Simulation summary

4H-silicon carbide, vacancy-carbon pair (V$_\text{Si}$–C$_\text{Si}$), Si_h–Si_k site pair, M(q = -2) = 2 μ_B, M(q = -3) = 1 μ_B by r2SCAN (remark: the spin is unsure; such barriers missed their lab check, and real ones can be far lower) -> classical barrier to electron trapping by the defect in charge state -2, from configuration-coordinate curves 0.01 eV, nonradiative electron capture barrier in the Marcus approximation, charge state -2 before capture 0.01 eV